Computed values

r2SCAN+rVV10 shifted to the HSE06 gap predicts that C16H18Cu3N2O18P4 [P-1] has a direct absorption onset at α = 1 μm⁻¹ of 4.00 eV, a calculated offset of the absorption onset above the band gap of 0.00 eV, a direct absorption onset at α = 10 μm⁻¹ of 4.23 eV, a 589 nm absorption coefficient due to k-conserving transitions of 0.00 per μm and an ideal PCE at 0.5 μm absorber thickness (direct transitions only) of 0.0 %.

r2SCAN+U shifted to the HSE06 gap predicts that VMn2SbO6 [P21/c] has a direct absorption onset at α = 1 μm⁻¹ of 3.26 eV, a calculated offset of the absorption onset above the band gap of 0.13 eV, a direct absorption onset at α = 10 μm⁻¹ of 3.31 eV, a 589 nm absorption coefficient due to k-conserving transitions of 0.00 per μm and an ideal PCE at 0.5 μm absorber thickness (direct transitions only) of 1.4 %.

r2SCAN shifted to the HSE06 gap gives AgBS2 [R3c] a direct absorption onset at α = 1 μm⁻¹ of 3.08 eV, a calculated offset of the absorption onset above the band gap of 0.05 eV, a direct absorption onset at α = 10 μm⁻¹ of 3.43 eV, a 589 nm absorption coefficient due to k-conserving transitions of 0.00 per μm and an ideal PCE at 0.5 μm absorber thickness (direct transitions only) of 3.6 %.

r2SCAN+U shifted to the HSE06 gap predicts that Mg2Ni2Ta2O9 (magnesium nickel tantalum oxide) [P-3c1] has a direct absorption onset at α = 1 μm⁻¹ of 5.10 eV, a calculated offset of the absorption onset above the band gap of 0.01 eV, a direct absorption onset at α = 10 μm⁻¹ of 5.47 eV, a 589 nm absorption coefficient due to k-conserving transitions of 0.00 per μm and an ideal PCE at 0.5 μm absorber thickness (direct transitions only) of 0.0 %.